Calculated properties

Rb2KAmCl6 in R-3m
functional: r2SCAN+rVV10
other spins edge below the valence band top: 1.75 eV
other spins edge above the conduction band bottom: 2.55 eV

CrGeTe₃ in No. 148
functional: r2SCAN+rVV10
other spins edge below the valence band top: 0.07 eV
other spins edge above the conduction band bottom: 0.17 eV

CsScNpS₅ in No. 63
functional: r2SCAN+rVV10
other spins edge below the valence band top: 0.66 eV
other spins edge above the conduction band bottom: 0.83 eV

Fr2LiYbCl6 in Fm-3m
functional: r2SCAN+rVV10
other spins edge below the valence band top: 0.08 eV
other spins edge above the conduction band bottom: 5.30 eV

RbCoRhCl₆ in No. 5
functional: r2SCAN+U+rVV10
other spins edge below the valence band top: 0.04 eV
other spins edge above the conduction band bottom: 0.00 eV

NiMn₂O₄ in No. 74
functional: r2SCAN+U
other spins edge below the valence band top: 0.17 eV
other spins edge above the conduction band bottom: 1.31 eV

Rb₃LaCe₂S₆ in No. 12
functional: r2SCAN+rVV10
other spins edge below the valence band top: 2.07 eV
other spins edge above the conduction band bottom: 0.10 eV

AmTiSbO₆ in No. 149
functional: DFT (r2SCAN)
other spins edge below the valence band top: 2.16 eV
other spins edge above the conduction band bottom: 0.80 eV